A neutral platinum-on-germanium antisite defect (site 1 of 3) in Pt$_{4}$Ti$_{4}$Ge$_{3}$Si in Cm (36-atom supercell, referenced to the pure elements) was studied in r2SCAN, where its formation energy equals 2.41 eV. Neutral lithium at an interstitial site in SnSi$_{2}$N$_{4}$ in Cc (28-atom supercell, referenced to the pure elements) was studied in MACE-MPA-0 (machine-learned potential), where its formation energy equals -0.07 eV. A neutral hafnium-site vacancy (16-fold site) in RuHf$_{2}$Si$_{2}$ in C2/m (30-atom supercell, referenced to the pure elements) was studied in PBEsol, where its formation energy equals 3.96 eV. Within PBEsol, a neutral Ni vacancy (site 3 of 4) in TiNi9Zn2 in P4/mmm (48-atom cell, from the pure elements) is found to have a formation energy of 1.57 eV. A neutral hafnium-site vacancy in HfScN in P3m1 (27-atom supercell, referenced to the pure elements) was studied in PET-OMAD-S (machine-learned potential), where its formation energy equals 3.08 eV. The neutral germanium self-interstitial in SnGe$_{11}$ in C222 (24-atom cell, Sn-rich growth conditions) was studied in HSE06 (remark: doubtful: it includes the strain energy of another functional's geometry), where its formation energy equals 3.97 eV. A neutral Sb vacancy (site 1 of 2) in In5AsSb4 in C2/m (30-atom cell, from the pure elements) was studied in SOGGA (remark: doubtful: it includes the strain energy of another functional's geometry), where its formation energy equals 0.53 eV. A neutral Ti-on-Ta antisite in TiTa2NbC4 in P4/mmm (32-atom cell, from the pure elements) was studied in r2SCAN+SOC, where its formation energy equals -0.71 eV.